Simulation summary

| compound | space group | system | method | remark | result |
|---|---|---|---|---|---|
| Ga vacancy with added 2 H near the interface of Al2O3 on GaN(0001) | - | 3.4 Å into the GaN from interface 1, the Ga face, (0001), of GaN against Al2O3 | hybrid DFT (HSE06) | one site in one model; not checked against measurements | binding energy of 2 H relative to free atoms (positive = bound), in charge state 0 before and after 9.77 eV; binding energy of 2 H relative to free atoms (positive = bound), in charge state -1 before and after 10.24 eV; energy gained on binding 2 isolated hydrogen atoms, Fermi level at the CBM of GaN 7.24 eV |
| Cu2O | Pn-3m | vacancy of Cu next to interstitial H, charge 0, C3v symmetry, local vibrational mode: the 5th highest of 5, mostly of atoms other than the defect's H, in a phonon gap | DFT (r2SCAN) | its lab check passed, but had no case like this; may depend on the cell's size and k-points | H→D isotope shift of the defect's harmonic vibrational frequency -6.5 1/cm; harmonic H/D frequency ratio with the defect's H replaced by D 1.015 |
| TiO2-ended tetragonal SrTiO3(001) after HCl adsorption at 5.0 per nm² on the bare surface | - | 1.21 nm² cell | RPBE//r2SCAN+rVV10 | a rebuilt layer, which a real surface needn't reach | E_vac(modified) − E_vac(unmodified), each relative to the potential deep in the slab 1.32 eV |
| gas-phase dissociation TeMe(NiPr2) → Te(NiPr2) + CH3 | - | - | r2SCAN-D4//ωB97X-D3(BJ) | not checked against measurements | D_0 1.77 eV |
| the transition state for diffusion of O into the Pt(111) surface | - | the most weakly bound atom of an adsorbed layer of 10.6 O atoms/nm² (5 per cell), with the others left on the surface, between its most stable site on the surface and that up to 2.15 Å deep | rev-vdW-DF2 | the layer reconstructs the surface, and other reconstructions may be lower | O vib. freq. (fixed host, lower of 2 modes ⊥ to path) 340 1/cm; higher frequency of the two O modes orthogonal to the reaction coordinate in a rigid host 490 1/cm |
| GaF3(s) | R-3c | etch reaction GaF3(s) + CH3CN(g) → GaF3(CH3CN)(g) | r2SCAN+rVV10 | - | overall ΔE per removed atom 1.66 eV |
| alpha-Al2O3 | R-3c | Hf on Al's site next to Mg on Al's site, charge +1, spin 1/2, about C1 symmetry, nucleus: Mg with 6 O at 1.89 to 2.36 Å, part of the defect, 2.36 Å from the atom with the most spin | hybrid DFT (HSE06) | the isotropic part lacks core polarization | principal value of A(²⁵Mg) with the lowest magnitude 1.22 MHz; magnesium-25 hyperfine interaction along the principal axis of second-strongest coupling 2.42 MHz; magnesium-25 hyperfine interaction along the principal axis of strongest coupling 2.43 MHz |
| transition state for the insertion reaction SiCl4 + GeH2 → GeH2ClSiCl3 in the gas phase | - | singlet path | ωB97X-D3(BJ) | - | magnitude of the imaginary vibrational frequency 154 1/cm; sum of Hirshfeld charges on the atoms of the first reactant -0.01 e |
| H-terminated Ge(111) (one H per surface Ge atom) | - | etch step H(g) → H (on the site's own Ge), with the surface's Ge-Ge (the named bond) parted (the first reaction of H• near the Ge-Ge back bond of (*Ge)2GeH2; once the site has reacted with 1 H2), 1.25 nm² cell | r2SCAN+rVV10 | not checked against measurements | reaction energy from separated reactants to product -1.33 eV |
| gas-phase proton-transfer reaction Si(CH3)4 + CH3OH → Si(CH3)3(OCH3) + CH4 | - | - | PBE0-D3(BJ)//ωB97X-D3(BJ) | - | ΔH_r(T = 298 K) -101.5 kJ mol⁻¹ |
| WO3(001) (monoclinic, clean surface) | - | ordered monolayer of the phosphonic acid C7H9O3P (R-PO(OH)2 → RPO3H* + H*, R = benzyl, H* on a surface anion) | r2SCAN+rVV10 on rev-vdW-DF2 geometries | not checked against measurements; a small difference, which magnifies errors; at one density or more, protons moved, so the layer isn't quite the equation's product | differential reaction energy per molecule from 1.84 to 3.69 molecules/nm² (negative = favorable) -2.6 eV |
| near-interface V_C at SiO2/4H-SiC(1-100) | - | 3.8 Å into the 4H-SiC from interface 2, at a site bonded to 4 Si | hybrid DFT (HSE06) | one site in one model; this method missed its lab check | (+1/0) charge transition level above the VBM of amorphous SiO2 4.03 eV; trap depth below the conduction band of amorphous SiO2, +1/0 transition 3.44 eV; ε(0/-1) − E_VBM, 4H-SiC 2.69 eV; thermodynamic charge-transition level ε(0/-1) below the conduction-band minimum of 4H-SiC 0.44 eV; (0/-1) charge transition level above the VBM of amorphous SiO2 5.18 eV; trap depth below the conduction band of amorphous SiO2, 0/-1 transition 2.29 eV |